Simulation summary

compound, symmetry, functional, result
Ag₂PdF₃Br, No. 38, OFR2, electron effective mass m* 0.83 m₀
Cs2TaSI5, I4mm, GGA-PBEsol, single-crystal elastic constant C33 15.15 GPa; single-crystal elastic constant C44 6.93 GPa; Poisson's ratio (Voigt–Reuss–Hill average) 0.270; longitudinal wave velocity of the polycrystalline aggregate 1.892 km/s; transverse acoustic velocity vT in polycrystalline form 1.062 km/s; θD from elastic constants 103.1 K